Calculated properties

At the r²SCAN level, Tc5Co (Cmmm) shows a magnetic moment of 0.00 μB/atom.

According to r2SCAN0, Y16Al15VO48 (#2) (remark: the magnetic order is undecided) has a magnetic moment of 0.03 μB/atom.

According to r2SCAN+rVV10, Bi3GeS6 (R-3) has a magnetic moment of 0.00 μB/atom.

According to r²SCAN, SmPtAs (#194) (remark: 4f moments left out) has a magnetic moment of 0.00 μB/atom.

At the r2SCAN+rVV10 level, KIn2Ga2 (I4/mmm) shows a magnetic moment of 0.00 μB/atom.

At the r2SCAN+rVV10 level, HgIn2Se3 (#12) shows a magnetic moment of 0.00 μB/atom.

According to r²SCAN, WMnPt6 (#123) has a magnetic moment of 0.00 μB/atom.

At the r2SCAN+rVV10 level, Pb2TeO5 (C2/c) shows a magnetic moment of 0.00 μB/atom.

At the r²SCAN level, Y15VSe16S16 (#1) (remark: the magnetic order is undecided) shows a magnetic moment of 0.04 μB/atom.

According to r2SCAN+U, Ca3Mo2O7 (#9) has a magnetic moment of 0.00 μB/atom.

According to r2SCAN+rVV10, InAsSe3 (#36) has a magnetic moment of 0.00 μB/atom.

At the r²SCAN level, ScInS3 (#70) shows a magnetic moment of 0.00 μB/atom.

At the r2SCAN+rVV10 level, MgB7 (magnesium heptaboride) (#74) shows a magnetic moment of 0.00 μB/atom.

At the r2SCAN+rVV10 level, Y5InTe4 (#87) shows a magnetic moment of 0.00 μB/atom.

According to r²SCAN, Bi7MnV8O32 (#1) (remark: the magnetic order is undecided) has a magnetic moment of 0.08 μB/atom.

At the r2SCAN+U level, Ni5ZrO4(BO3)2 (#62) shows a magnetic moment of 0.00 μB/atom.

At the r²SCAN level, Hf2Ni6Pt (#12) shows a magnetic moment of 0.00 μB/atom.

At the r²SCAN level, ThNi5 (#191) shows a magnetic moment of 0.23 μB/atom.

According to r2SCAN+D4, Ac4Ir2I (#166) has a magnetic moment of 0.00 μB/atom.

According to r²SCAN, KNi2Si (#59) has a magnetic moment of 0.00 μB/atom.

According to r²SCAN, HgCd2S3 (#9) has a magnetic moment of 0.00 μB/atom.

According to OFR2, Mn3FeCo4 (P4/mmm) has a magnetic moment of 2.12 μB/atom.

At the r²SCAN level, BiSc15In32O72 (#143) shows a magnetic moment of 0.00 μB/atom.

At the r²SCAN level, ZrAs (zirconium monoarsenide) (#225) shows a magnetic moment of 0.00 μB/atom.

According to r²SCAN, PrHfPd6 (#123) (remark: 4f moments left out) has a magnetic moment of 0.00 μB/atom.

At the r2SCANh level, BaTa2O6 (P-31m) shows a magnetic moment of 0.00 μB/atom.

At the HSE06 level, LaY3O6 (#206) shows a magnetic moment of 0.00 μB/atom.

According to r²SCAN, CaCO3 (P321) has a magnetic moment of 0.00 μB/atom.

At the r²SCAN level, Li3GaSiO5 (#33) shows a magnetic moment of 0.00 μB/atom.

According to LDA, L12 ScIn3 (Pm-3m) has a magnetic moment of 0.00 μB/atom.

According to r²SCAN, Ca2Pd2Sn (#15) has a magnetic moment of 0.00 μB/atom.

At the optB86b-vdW level, HgAs (#164) shows a magnetic moment of 0.00 μB/atom.